Simulation summary

According to r2SCAN, the (010) surface of Cu6ZnAl3 in P21/m has an E_surf of 1.32 J m⁻².